Sr3Al2As4 [C2/c, no. 15], Cd_{Al}, 1/8 substitution by hybrid DFT (HSE06) (remark: doubtful: it includes the strain energy of another functional's geometry) -> substitution energy 1.67 eV
Be2Hf [P6/mmm, no. 191], Ti_{Hf}, 1/12 substitution by MS-PBEl (remark: doubtful: it includes the strain energy of another functional's geometry) -> substitution energy 0.16 eV
BeHgZn2Te4 [I-4, no. 82], In_{Zn} (site 2 of 2), 1/10 substitution by PET-OMat-S (machine-learned potential) -> substitution energy 0.60 eV
CsLaTe2 [R3m, no. 160], S_{Te} (site 1 of 2), 1/14 substitution by DFT (r2SCAN) -> substitution energy -0.67 eV
Cs-K-Bi compound Cs5KBi2 [P-6m2], potassium-site rubidium, 1 out of 4 by DFT-PBEsol -> substitution energy 0.03 eV
Ta2AlC MAX phase [P63/mmc, no. 194], In_{Ta}, 1/16 substitution by DFT-PBEsol -> substitution energy 3.67 eV
HfIrAl5 [P4/mmm, no. 123], Ta_{Hf}, 1/4 substitution by DFT (LDA) (remark: doubtful: it includes the strain energy of another functional's geometry) -> substitution energy 1.21 eV
CaNi4O8 [R-3m, no. 166], Cu_{Ni} (site 1 of 2), 1/8 substitution by DFT (LDA) (remark: doubtful: it includes the strain energy of another functional's geometry) -> substitution energy 1.10 eV
La2Pt3AgGe4 [C222, no. 21], Sb_{Ge} (site 3 of 3), 1/12 substitution by r2SCAN+SOC (remark: doubtful: it includes the strain energy of another functional's geometry) -> substitution energy -0.26 eV
HP-clinoenstatite magnesium metasilicate, Sb_{Si}, 1/12 substitution by MS0 (remark: doubtful: it includes the strain energy of another functional's geometry) -> substitution energy 6.56 eV
TaNbN [P-3m1, no. 164], W_{Nb}, 1/8 substitution by hybrid DFT (HSE06) -> substitution energy 1.69 eV
ferrous dititanate [P-1, no. 2], N_{O} (next to 2 Fe and 2 Ti), 1/20 substitution by BEEF-vdW (remark: doubtful: it includes the strain energy of another functional's geometry) -> substitution energy 3.24 eV
YbZn11 [I41/amd, no. 141], In_{Zn} (site 1 of 3), 1/22 substitution by r2SCAN+D4 (remark: doubtful: it includes the strain energy of another functional's geometry) -> substitution energy 0.31 eV
In2AlSb3 [P1, no. 1], Se_{Sb} (next to 3 Al, 1 In and 2 Sb), 1/18 substitution by WC (remark: doubtful: it includes the strain energy of another functional's geometry) -> substitution energy -0.56 eV
SrInB2O6 [R-3, no. 148], Ge_{B}, 1/8 substitution by r2SCAN+SOC (remark: doubtful: it includes the strain energy of another functional's geometry) -> substitution energy 1.18 eV
A15 Nb3Pt [Pm-3n], Mg substituting for Pt, 1 in 8 by PET-OMat-S (machine-learned potential) -> substitution energy 2.86 eV
ordered GeS0.25Se0.75 [Pm, no. 6], Cl_{S} (site 1 of 2), 1/4 substitution by hybrid DFT (HSE06) (remark: doubtful: it includes the strain energy of another functional's geometry) -> substitution energy 0.76 eV
Y2PdIn8 [P4/mmm, no. 123], Ga_{In} (site 1 of 3), 1/24 substitution by SG4 (remark: doubtful: it includes the strain energy of another functional's geometry) -> substitution energy -0.02 eV
Al4N3P [Cmc21, no. 36], O_{N} (site 1 of 2), 1/18 substitution by DFT-PBEsol -> substitution energy -1.36 eV
cubic boron monoarsenide, Sb_{B}, 1/27 substitution by DFT (r2SCAN) -> substitution energy 5.81 eV
IrB [P-6m2], Cl substituting for B, 1 in 18 by r2SCAN+SOC (remark: doubtful: it includes the strain energy of another functional's geometry) -> substitution energy 3.56 eV
Hf8C4N [R-3m, no. 166], Si_{C} (site 1 of 2), 1/8 substitution by hybrid DFT (HSE06) (remark: doubtful: it includes the strain energy of another functional's geometry) -> substitution energy 2.63 eV
Zr2TiIn [P4/mmm], Nb substituting for Zr, 1 in 16 by PET-MAD-S 1.6 (machine-learned potential) -> substitution energy 0.33 eV
Cu3Au-type VPt3, Nb_{V}, 1/8 substitution by hybrid DFT (HSE06) (remark: doubtful: it includes the strain energy of another functional's geometry) -> substitution energy -0.64 eV
chalcopyrite magnesium germanium diarsenide, Zn_{Mg}, 1/8 substitution by r2SCAN+rVV10+SOC (remark: doubtful: it includes the strain energy of another functional's geometry) -> substitution energy 0.71 eV
InHS [P-1], As substituting for S, 1 in 8 by TM (remark: doubtful: it includes the strain energy of another functional's geometry) -> substitution energy 2.13 eV
ScCuGa2 [P4/mmm, no. 123], Nb_{Sc}, 1/8 substitution by DFT-PBEsol -> substitution energy 0.40 eV
In3Ga3As4Sb2 [Pmm2], Si substituting for Sb (next to 4 In), 1 in 4 by r2SCAN+D3(BJ) -> substitution energy 0.91 eV
Au4CuSn3 [P-6m2, no. 187], Cd_{Cu}, 1/4 substitution by optPBE-vdW (remark: doubtful: it includes the strain energy of another functional's geometry) -> substitution energy -0.82 eV
3R-MoS2 [R3m], Rh substituting for Mo, 1 in 16 by HSE06+D3(BJ) (remark: doubtful: it includes the strain energy of another functional's geometry) -> substitution energy 4.25 eV
MnWO4 [P-1], Cu substituting for Mn, 1 in 6 by DFT (r2SCAN) -> substitution energy 2.92 eV
Ba2SnTe3 [P-1, no. 2], I_{Te} (5-fold site), 1/18 substitution by MACE-MPA-0 (machine-learned potential) -> substitution energy -0.48 eV